Q: What does r2SCAN on HSE06 geometries give for the nitrogen-zirconium pair ($\mathrm{N_{i}}$–$\mathrm{Zr_{Hf}}$) in monoclinic hafnium(IV) oxide (charge 0, spin 1/2, about C1 symmetry, nucleus: O with 3 Hf at 2.04 to 2.15 Å, 2.51 Å from the atom with the most spin) (remark: this charge is never the stable one)?
A: The ¹⁷O C$_Q$ is 0.67 MHz and the integrated spin magnetization in the atom's Voronoi volume is 0.055 electrons.

Task: estimate the rev-vdW-DF2//r2SCAN+rVV10 result for the etch step (*O)Si(OH)3 + H2O(g) + H2O(g) → *OH + H2O(g) + Si(OH)4(g) (H2O breaking the last Si-O back bond, with a second H2O as the proton's relay; once the site has reacted with 2 H2O) on Si$_2$N$_2$O (amorphous, surface groups per nm²: 1.7 NH$_2$, 3.4 OH, 3.4 NH) (at the Si that starts bonded to O at 1.62, O at 1.62, O at 1.63 and O at 1.63 Å, whose 1.62 Å bond breaks, 1.18 nm² cell) (remark: not checked against measurements; one patch of a glass that a learned potential made; one site of one small amorphous model; the surface is metastable, as it has a lower form).
Answer: E(slab with both reactants co-adsorbed) − E(slab) − ΣE(isolated molecules) -1.15 eV

Task: estimate the harmonic transition-state theory on r2SCAN+rVV10//rev-vdW-DF2 result for MoI$_4$* dissociation to MoI$_3$* + I* on O/Mo(110) with 10.7 O atoms/nm² (1.12 nm² cell) (remark: the same calculation in rev-vdW-DF2 missed its lab check on clean surfaces' barriers; the layer rearranges into a higher form than its reference, and a lower one may exist; it may split as it lands; the layer has a lower arrangement that the search missed; the saddle has no imaginary mode on a rigid slab; may be too fast, as any rise to the separated fragments isn't counted).
Answer: base-10 logarithm of the forward reaction rate constant in s⁻¹ at 200 °C 2.3, base-10 logarithm of the forward reaction rate constant in s⁻¹ at 300 °C 4.1 and base-10 logarithm of the forward reaction rate constant in s⁻¹ at 400 °C 5.4

Task: estimate the r²SCAN result for an O atom (bonded to 3 In and 1 Zn; 2.86 Å from the defect) at interstitial H (charge +1; as a hydroxyl; nearest metals Zn at 2.5 Å, In at 2.6 Å, In at 2.6 Å, In at 2.7 Å and In at 3.1 Å) in amorphous ternary oxide containing indium and zinc in a mole ratio of 1 to 1 (remark: such values missed their lab check; a learned potential made the glass; includes a lasting rearrangement of the glass).
Answer: ¹⁷O quadrupole coupling constant (C_Q) -2.97 MHz and η$_Q$ 0.08

Task: estimate the r2SCAN molecular dynamics result for the recoil ejection of O from the surface of initially clean TiN(100) in which N is replaced by 2 O, 8.4 per square nanometre (kick along the outward normal to the O atom, which has 3 O-Ti bonds to the surface and lies 0.21 Å below the highest atom, 0.71 nm² cell at 0 K) (remark: not checked against measurements).
Answer: estimated residual outward kinetic energy of O after escape, for a recoil energy of 11.51 eV 0.42 eV and estimated residual outward kinetic energy of O after escape, for a recoil energy of 13.14 eV 2.40 eV

Q: What does r2SCAN+rVV10 give for the reaction O-Sn(NMe2)(OH)2* + H2O → O-Sn(OH)3* + HNMe2 (co-reactant's ligand exchange; following O-H* + Sn(NMe2)4 → O-Sn(NMe2)3* + HNMe2 and then O-Sn(NMe2)3* + H2O → O-Sn(NMe2)2(OH)* + HNMe2 and then O-Sn(NMe2)2(OH)* + H2O → O-Sn(NMe2)(OH)2* + HNMe2; the grafted Sn is bonded to one O of the surface) on low-cristobalite SiO$_2$(101) carrying 4.9 single (Q³) SiOH groups per 100 Å² (1.63 nm² cell) (remark: this method missed its lab check on barriers)?
A: The intrinsic activation energy (adsorbed state to transition state) is 0.22 eV, the transition state energy E$_{TS}$ referenced to the non-interacting reactants is -0.54 eV, the reverse activation energy relative to the adsorbed products is 0.90 eV and the overall barrier height including desorption, max(E$_j$ − E$_i$) over all states i and later states j is 1.36 eV.

Q: What does DD-PBE0 on HSE06 geometries give for the gallium-beryllium pair ($\mathrm{Ga_{Si}}$–$\mathrm{Be_{Si}}$) in 4H-carborundum [P6$_3$mc] (4H polytype, charge 0, spin 1/2, on the hexagonal site of Si and the hexagonal site of Si, about C1 symmetry, nucleus: Si with 4 C at 1.85 to 1.91 Å, 1.85 Å from the atom with the most spin) (remark: not fully relaxed; probably depends on the cell's size; the isotropic part lacks core polarization)?
A: The ²⁹Si isotropic hyperfine coupling constant is 11.1 MHz and the ²⁹Si anisotropic HFCC A$_{aniso}$ (A∥ = A$_{iso}$ + 2A_aniso) is -0.73 MHz.

Task: estimate the rev-vdW-DF2 result for SiH2CH3 adsorbed on Si-terminated C54-TiSi2(111) precovered with 3.9 (Cp) per nm² (1.82 nm² cell) (remark: the layer has a lower arrangement that the search missed).
Answer: net atoms-in-molecules (AIM) charge of the adsorbate -0.07 e, ΔΦ$_{ads}$ -0.13 eV and highest unscaled harmonic adsorbate frequency ω$_{max}$ 3057 cm⁻¹

Q: What does RPBE//rev-vdW-DF2 give for the reaction Al(CH3)3* + WOF4* → Al(CH3)3F* + WOF3* on W(110) (remark: further bonds break past the saddle)?
A: The transition-state energy relative to the separately adsorbed reactants is 0.32 eV.

Task: estimate the HSE06 result for the magnesium-iron pair ($\mathrm{Mg_{Ga}}$–$\mathrm{Fe_{Ga}}$) in beta-gallium sesquioxide [C2/m] (in its lowest form at each charge) (remark: the supercell may bias an open shell's anisotropy; not checked against measurements).
Answer: slope of the defect formation energy versus biaxial strain in the (001) plane (tensile positive) for charge state 0 -38 meV/% and ∂E$_{form}$/∂ε for [100] uniaxial loading with free lateral relaxation, tensile strain positive, charge 0 -44 meV/%

Task: estimate the HISS result for an O vacancy near the interface of SiO$_2$ on Si$_{0.5}$Ge$_{0.5}$(001) strained to Si (0.9 Å into the Si0.5Ge0.5 from interface 1, total charge 0, reaction: Si-Si + HF → Si-F + H-Si) (remark: one path at one site in one model; not checked against measurements).
Answer: reverse activation energy 2.69 eV

Q: What does HSE06+D3(BJ)//r2SCAN+rVV10 give for a single Ge atom adsorbed on clean InAs(110) (remark: not checked against measurements)?
A: The E$_b$ of the adatom relative to the free atom (negative = bound) is -2.584 eV.

Q: What does r2SCAN with half a core hole give for an O atom (neighbours Ga at 1.87 Å (which has 4 O), In at 2.03 Å (5 O), In at 2.19 Å (5 O); 2.39 Å from the defect) at an O vacancy (charge +2; the missing O was bonded to 1 In and 2 Zn; nearest metals Zn at 2.2 Å, In at 2.4 Å, Zn at 3.0 Å, Ga at 3.1 Å and Ga at 3.2 Å) in amorphous InGaZnO$_4$ with a low mass density of 5.24 g cm⁻³ (1 eV broadening, energy scale calibrated to ZnO's measured peak) (remark: such values missed their lab check; a learned potential made the glass)?
A: The O K-edge XANES onset energy at σ = 0.25 Mb is 530.85 eV, the centroid energy of the O K-edge absorption spectrum between 528 and 548 eV is 538.38 eV, the photon energy of the 1st of 3 absorption maxima at the oxygen K edge is 532.8 eV, the photon energy of O K-edge absorption peak 2 of 3 is 537.3 eV and the energy of the 3rd of 3 absorption maxima at the oxygen K edge is 539.4 eV.

Q: What does ωB97X-D3(BJ) give for the metathesis reaction Hf(CH$_3$)$_2$F$_2$ + Al(CH$_3$)$_3$ → Hf(CH$_3$)$_3$F + Al(CH$_3$)$_2$F in the gas phase?
A: The entropy of reaction at 298 K and 1 bar is 20.6 J/(mol K) and the ΣZPE(products) − ΣZPE(reactants) is -3.0 kJ/mol.

Q: What does HISS + transition-state theory with a kT/h prefactor give for an O vacancy near the interface of SiO2 on the polar faces of Al0.25Ga0.75N (1.4 Å into the amorphous SiO2 from interface 1, the metal face, (0001), of Al0.25Ga0.75N against SiO2, total charge +1, reaction: H in the O vacancy → the vacancy + H on a nearby anion) (remark: one path at one site in one model; not checked against measurements)?
A: The order of magnitude, log10(k/s⁻¹), of the forward rate with zero-point vibrational energy correction at 125 °C is -27.9 and the order of magnitude, log10(k/s⁻¹), of the forward rate with zero-point vibrational energy correction at 400 °C is -11.0.

Task: estimate the result of a mean-field microkinetic model on rev-vdW-DF2 (worse than guessing on published processes) for thermal (non-plasma) ALD of Ru onto Ru(0001) with sequential Ru(hfac)2(CO)$_2$ and H$_2$O exposures, Ru(hfac)2(CO)$_2$ first (doses: 10 Pa for 2 s then 100 Pa for 10 s, with 5 s purges, hfac: hexafluoroacetylacetonate) (remark: this model missed its lab check; the model has no sink for the precursor's carbon, so any that stays limits growth; no growth of Ru, with solid C favoured; that may be false, as this functional puts deposition too far uphill).
Answer: net number of Ru atoms deposited per unit area per cycle at 100 °C 0.00 atoms/nm² and net number of Ru atoms deposited per unit area per cycle at 200 °C 0.074 atoms/nm²

Q: What does HSE06 give for an As vacancy near the interface of Al2O3 on In-terminated InAs(001) (2.0 Å into the InAs from interface 1, the upper cation-terminated (001) face of InAs against Al2O3, at a site bonded to 4 In, Fermi level at the VBM of InAs, against grey As) (remark: one site in one model; includes a wider rearrangement of the stack; the defect moves or rebonds away from this site; not checked against measurements)?
A: The formation energy (q = -1) is 2.89 eV.

Q: What does r2SCAN+rVV10 give for the reaction H2O → OH* + H* (dissociative adsorption) on bare Si(100) surface, p(2×2) buckled-dimer reconstruction (1.18 nm² cell) (remark: the path was followed in a higher electronic state)?
A: The length of the new hydrogen–silicon bond in the reaction product is 1.49 Å and the length of the new oxygen–silicon bond in the reaction product is 1.66 Å.

Task: estimate the BEEF-vdW + harmonic transition-state theory on rescaled rev-vdW-DF2 geometries and vibrations result for indiffusion of atomic nitrogen at the silicon/titanium-terminated TiSi(210) surface (axes b < c < a, 1.0 N atoms/nm², from its most stable site on the surface to that up to 2.15 Å deep) (remark: not checked against measurements; a lower route may have been missed).
Answer: decimal logarithm of the rate constant k in reciprocal seconds at 200 °C -1.6, decimal logarithm of the rate constant k in reciprocal seconds at 300 °C 1.0 and decimal logarithm of the rate constant k in reciprocal seconds at 400 °C 2.8

Q: What does RPBE give for a lone W adatom on the Au-alloyed Cu(100) surface, with Au in 25% of top-layer sites (remark: not checked against measurements; a lower site may have been missed; the adatom is metastable, as it's lower once it enters or rearranges the surface; it may sink or react before it hops; the adatom is partly embedded, or the surface buckles under it; functionals disagree on its spin; the added element's arrangement is assumed)?
A: The hopping barrier along the easiest diffusion direction is 0.521 eV and the activation energy for adatom exchange with a surface atom is 0.131 eV.

Task: estimate the RPBE result for a single Al adatom at a B step (with a triangular microfacet) of Os(0001) (remark: the same calculation in r2SCAN+rVV10 missed its lab check on barriers).
Answer: upper-terrace diffusion barrier (hopping) 0.236 eV, activation energy for adatom hopping along the foot of the step 0.185 eV, energy barrier for an adatom at the upper step edge to hop down to the lower terrace 0.317 eV and ΔE$_{ES}$ for the hopping mechanism, E$_{TS}$(descent) − E$_{TS}$(terrace) 0.231 eV

Task: estimate the TASK on r2SCAN geometries result for Si$_3$Ge:Zn (P-4m2, [Zn] = 7.5×10²⁰ cm⁻³, 6.25% of Ge sites) (ordered alloy, periodic array of neutral dopants, at the undoped r2SCAN lattice, no spin-orbit coupling) (remark: the same calculation in HSE06 missed its lab check).
Answer: optical mass for E ∥ c in the rigid-band model of the undoped crystal at matched hole density 0.344 m₀ and optical effective mass in the plane normal to c of the pure host with the Fermi level rigidly shifted to give the same hole density 0.343 m₀

Q: What does r²SCAN give for the vacancy-hafnium pair ($\mathrm{V_{O}}$–$\mathrm{Hf_{Y}}$) in bixbyite yttrium sesquioxide (charge -1, on the Y site with 6 O at 2.25 to 2.33 Å, atom: Y with 5 O at 2.26 to 2.33 Å, 2.3 Å from the defect) (remark: the vacancy's electrons may be shared out unevenly)?
A: The ground-state Bader charge of Y is 1.61 e and the Bader charge difference Δq of Y (defective minus pristine crystal) is -0.60 e.

Task: estimate the HSE06-D3(BJ)//r2SCAN+rVV10 result for the etch step (*N)2(*NH)Si(CF3) + HF(g) → (*N)2(*NH)SiF + CHF3(g) (HF replacing CF3) on (0001)-oriented β-Si$_3$N$_4$ covered by NH$_2$ and NH species at respective areal densities of 6.0 and 6.0 per nm² (1.50 nm² cell) (remark: not checked against measurements).
Answer: reactant adsorption energy (negative if bound) -0.64 eV, reaction energy from separated reactants to separated products -1.77 eV, ΔE (separated reactants → adsorbed products) -2.05 eV and desorption energy of the gas-phase product 0.28 eV

Task: estimate the r2SCAN+rVV10 result for one He atom in amorphous La2Si2O7 (at one cell's bottleneck, in a ring of 3 La, 1 Si and 4 O atoms, centred 1.87 Å from the nearest atom of the undisturbed glass, closest contact He to O 2.09 Å) (remark: not checked against measurements; a learned potential made the glass).
Answer: bottleneck energy of the easiest permeation path through the glass, relative to the permeant in vacuum 1.11 eV, E$_{TS}$ − E$_{min}$ for diffusion (TS: highest point of the easiest path through the glass, min: lowest-energy site) 1.11 eV and ΔE$_{ZPE}$ for the barrier to permeation 0.08 eV

Q: What does r2SCAN+rVV10 give for a single F adatom on 4% biaxially tensile-strained freestanding monolayer 2H-WSe$_2$ (remark: the same atoms are lower as another defect; such values missed their lab check)?
A: The transition level ε(+/0) measured from the VBM is 0.16 eV, the transition level ε(+/0) measured down from the CBM is 0.96 eV and the vacuum-aligned ε(+1/0) is -5.24 eV.

Q: What does DD-PBE0 on HSE06 geometries give for the vacancy-titanium pair ($\mathrm{V_{Si}}$–$\mathrm{Ti_{Hf}}$) in hafnium(IV) silicate (HfSiO$_4$) [I4$_1$/amd] (charge -1, spin 1/2, about C2v symmetry, nucleus: Hf with 8 O at 2.12 to 2.18 Å, 2.14 Å from the atom with the most spin) (remark: the isotropic part lacks core polarization)?
A: The isotropic hyperfine coupling constant of ¹⁷⁷Hf is -9.24 MHz and the ¹⁷⁷Hf dipolar HFC A$_{dip}$ (A∥ = A$_{iso}$ + 2A_dip) is 0.42 MHz.

Q: What does HSE06 give for hafnium at the magnesium position ($\mathrm{Hf_{Mg}}$) in magnesium monoxide (MgO) (charge +1, spin 1/2, about D4h symmetry, nucleus: O with 1 Hf at 2.08 Å and 5 Mg at 2.14 to 2.17 Å, 2.08 Å from the atom with the most spin, mean of 2 alike)?
A: The smallest-magnitude principal value of the ¹⁷O hyperfine tensor is 0.12 MHz, the intermediate-magnitude principal value of the ¹⁷O hyperfine tensor is 2.33 MHz, the ¹⁷O principal hyperfine coupling constant (largest in magnitude) is 2.33 MHz and the core-polarization contribution to the ¹⁷O isotropic hyperfine coupling constant is -1.22 MHz.

Q: What does rev-vdW-DF2 give for the reaction Ni(tmeda)Cl2* → Ni(tmeda)Cl* + Cl* on Ni/Si-terminated NiSi(111) precovered with 2.6 H per nm² (1.54 nm² cell, tmeda: tetramethylethylenediamine) (remark: this method missed its lab check on clean surfaces' barriers; any barrier to entering the layer is left out)?
A: The E$_a$,app (from the gas-phase reactant) is -1.66 eV.

Task: estimate the r2SCAN on HSE06 geometries result for the strontium-niobium pair ($\mathrm{Sr_{Zr}}$–$\mathrm{Nb_{Zr}}$) in monoclinic zirconium(IV) oxide (charge -2, spin 1/2, about C1 symmetry, nucleus: O with 1 Nb at 2.04 Å and 2 Zr at 2.08 to 2.14 Å, 2.04 Å from the atom with the most spin).
Answer: ¹⁷O C$_Q$ -1.55 MHz and integrated spin magnetization in the atom's Voronoi volume 0.032 electrons

Q: What does PBE0-D3(BJ)//ωB97X-D3(BJ) give for the gas-phase protolysis HfCl4 + HBr → HfBrCl3 + HCl (remark: the same calculation in ωB97M-V missed its lab check on activation energies)?
A: The 298 K activation enthalpy for the singlet channel measured from the separated-reactant asymptote is 10.9 kJ/mol.

Task: estimate the r2SCAN+rVV10 result for terbium-doped HfO$_2$ in the polar Pca2_1 phase, Tb on 6.25% of cation sites with compensating V_O on 1.56% of O sites (stress-free, one quasi-random Hf30Tb2O63 cell, uniform polarization reversal with oxygen crossing the cation planes, through Pbcm) (remark: this method missed its lab check; real films switch at far lower fields).
Answer: intrinsic E$_c$ from the steepest slope of the path (forward) 18.5 MV/cm and intrinsic coercive field from max. dE/dP along the path, backward switching 17.9 MV/cm